Computed values

compound & space group & system & functional & result \\
\hline
KNaGdScS4 & P2/m & - & r2SCAN & ρ 3.52 g/cm^3; formation energy with respect to competing phases 27 meV per atom; atomisation energy per atom 4.77 eV/atom \\
tetragonal ZrGe2O6 & P42/mnm & temperature: 300 & r2SCAN & lattice thermal conductivity along the most conductive direction at room temperature (BTE, r2SCAN) 10.81 W m-1 K-1; directionally averaged lattice thermal conductivity κ_l at room temperature for a monoisotopic composition (Peierls–Boltzmann equation, r2SCAN) 9.84 W m-1 K-1; τ_4ph⁻¹/τ_tot⁻¹ for heat-carrying modes (r2SCAN-BTE, T = 300 K) 4.0 %; thermal-conductivity-weighted median phonon mean free path at room temperature from r2SCAN BTE calculations 14.2 nm; lattice thermal conductivity κ_a at room temperature from r2SCAN BTE calculations 9.07 W m-1 K-1; BTE-calculated b-direction phonon thermal conductivity κ_ph at room temperature in r2SCAN 9.07 W m-1 K-1 \\
rhombohedral lead bismuth telluride (Pb3Bi2Te6) & R-3m & - & r²SCAN+rVV10 & min. optical phonon freq. 21 cm-1; maximum phonon frequency ω_max at Γ (with NAC) 138 cm-1 \\
orthorhombic ordered Ga0.5Al0.5I2 & P212121 & - & r2SCAN & shear modulus G 3 GPa; Young's modulus E 7 GPa \\
VRu2Rh8Ir & P4/mmm & - & r2SCAN & average volume per atom 13.6 Å³/atom \\
hexagonal praseodymium neodymium telluride (PrNdTe2) & P63mc & - & r²SCAN+rVV10 & principal plasma energy ratio ħω_p,mid/ħω_p,max 1; α_sol (flat surface) 48 %; −ε_1/ε_2 at 800 nm 0.71; reflectivity R(λ = 800 nm) 63 %; reflectance difference between polarizations at 800 nm 10 points \\
monoclinic cesium zinc indium telluride (CsZnInTe3) & C2/c & (001) surface & r2SCAN & surface energy γ 0.15 J/m² \\
RaBa2SrCe3ThAs8 & C2/m & temperature: 600, bands: hse06, carriers: holes, doping: 19 & AMSET without the carriers' screening of phonons (r²SCAN's bands fitted to HSE06's, with spin-orbit coupling) & AMSET-predicted Seebeck coefficient α at n_h = 10¹⁹ cm⁻³ and T = 600 K 501 μV K⁻¹; AMSET power factor S²σ at optimal hole doping at 600 K 20.2 μW/(cm K²); p-type PF_max (AMSET, best axis, 600 K) 20.9 μW/(cm K²); AMSET peak σS² along the most favorable axis divided by σS² along the least favorable axis at equal p-type doping and 600 K 1.1; p-type zT_max at 600 K for an assumed κ_lat 0.75 \\
Cs8AuTl6In5 & C2/c & - & HSE06 & theoretical band gap 0.79 eV \\
orthorhombic yttrium hafnium oxide (Y2HfO5) & Cmcm & (110) surface & r2SCAN & surface energy γ 0.89 J/m² \\
tetragonal ScTaCo2Bi2 intermetallic & I-42d & - & r2SCAN & ρ 11.16 g/cm^3; formation energy with respect to competing phases 125 meV per atom; atomisation energy per atom 4.56 eV/atom \\
CuMg3O4 & P4122 & - & r²SCAN+U+rVV10 & ρ 4.47 g/cm^3; formation energy with respect to competing phases 38 meV per atom \\
orthorhombic ordered W0.5Mo0.5TeS & Pmc21 & - & r²SCAN+rVV10 & average volume per atom 21.4 Å³/atom \\
rhombohedral NaGe3O & R-3m & - & r²SCAN+rVV10 & enthalpy of formation -0.78 eV/atom \\
tetragonal niobium molybdenum oxide (NbMoO4) & P-421m & - & HSE06 & theoretical band gap 1.47 eV \\
rhombohedral zirconium selenide (Zr2Se3) & R-3 & - & r²SCAN+rVV10 & average volume per atom 23.4 Å³/atom \\